First-principles data

When GeMoO5 (#85) is calculated with DFT-r2SCAN, the density is 4.73 g/cm³, the energy above competing phases is 56 meV/atom and the cohesive energy is 5.29 eV/atom.

When ZnI2 (#1) is calculated with DFT-r2SCAN, the bulk modulus is 11 GPa.

We ran DFT-r2SCAN on the (10-10) surface of Co2OsAl3 (P-3m1) and found that its work function is 4.42 eV.

When Ag2Te3O8 (P-1) is calculated with DFT-r2SCAN, the density is 6.36 g/cm³ and the cohesive energy is 3.53 eV/atom.

When MnFeCo4AlSi (#123) is calculated with DFT-r2SCAN, the largest atomic moment is 3.07 μB, the magnetisation is 1.31 T, the size of the spin polarisation at Fermi level is 99 % and the lead of parallel spins over the best other order is 108 meV per magnetic atom.

We ran DFT-HSE06 on KBa2O(AsO4) (#140) and found that its magnetic moment is 0.00 μB/atom.

We ran DFT-r2SCAN on Nb2Al2C (P-3m1) and found that its formation energy is -0.37 eV/atom.

When zavaritskite (BiOF) (P4/nmm) is calculated with DFT-r2SCAN, the hole self-trapping energy is 0.42 eV and the depth of the self-trapped hole's level is 1.43 eV.

We ran DFT-r2SCAN on Li2AlB2 (#65) and found that its magnetic moment is 0.00 μB/atom.

We ran DFT-r2SCAN on a (100)-oriented surface of HfSn2O6 (#51) and found that its surface energy is 1.25 J/m2.

We ran DFT-PBEsol on Zr2Ta3Hg2C4 (#164) and found that its shear modulus is 94 GPa and its Young's modulus is 243 GPa.

We ran DFT-r2SCAN on a (02-21)-oriented surface of K3Ca12Bi4Se3Br9 (#155) and found that its surface energy is 0.33 J/m2.

We ran DFT-r2SCAN on Sr4ThC9 (#229) and found that its bulk modulus is 98 GPa.

We ran DFT-r2SCAN on Pd2GaSn3 (#160) and found that its volume is 21.3 Å³/atom.

When K6Sc7Zr14O14N14 (R3) is calculated with DFT-r2SCAN, the volume is 13.2 Å³/atom.

We ran DFT-r2SCAN on Co3Ni2CuTe2 (P3m1) and found that its volume is 17.1 Å³/atom.